First-principles data

tetragonal SmRu2Si2 (I4/mmm, tetragonal) (face: (0 0 1), rich: Si) was studied in r2SCAN meta-GGA, where its (001) surface energy for the lowest-energy termination under the most Si-rich conditions equals 1.42 J/m^2.